Computed values

Within DFT-r2SCAN, the (3-11) surface plane of TlDy15O23(O2) (P1, triclinic) (remark: may be polar) is found to have a surface energy γ of 1.14 J m-2.
Within r²SCAN+rVV10, rubidium astatide(110) (Pm-3m, cubic) is found to have a surface energy γ of 0.21 J m-2.
Within DFT-r2SCAN, Ca3GeO(01-12) (R-3m, rhombohedral) is found to have a surface energy γ of 0.97 J m-2.
The (0001) surface of NaTa3N4 (P63/mmc) was studied in DFT-r2SCAN, where its surface energy γ equals 0.86 J m-2.
Sr12GdBi10Cu12ScS36(111) (Pm, monoclinic) was studied in DFT-r2SCAN (remark: perhaps lowered by a distortion), where its surface energy γ equals 0.51 J m-2.
Within r²SCAN+rVV10, LuAg3Sb2S6(10-11) (R3, rhombohedral) (remark: may be polar) is found to have a surface energy γ of 0.70 J m-2.
Experiment gives SiO2 (amorphous) a mean surface energy of 0.26 J/m² (296 K, total surface energy, anhydrous, heat of solution). Within DFT-r2SCAN, the (310) surface of SiO2 (Im-3m) is found to have a surface energy γ of 0.94 J m-2.
Within DFT-r2SCAN, Mg2NiRhAs2(010) (Pmn2_1, orthorhombic) (spin polarisation off) is found to have a surface energy γ of 0.97 J m-2.
YMg7(120) (Cmcm, orthorhombic) was studied in DFT-r2SCAN, where its surface energy γ equals 0.75 J m-2.
Within DFT-r2SCAN, Ti2SnB3(0001) (P-3m1, trigonal) is found to have a surface energy γ of 0.41 J m-2.
half-Heusler LiMgAs(110) was studied in DFT-r2SCAN, where its surface energy γ equals 0.75 J m-2.
Li3CuHgZnSnSiS8(120) (P2, monoclinic) was studied in DFT-r2SCAN, where its surface energy γ equals 0.52 J m-2.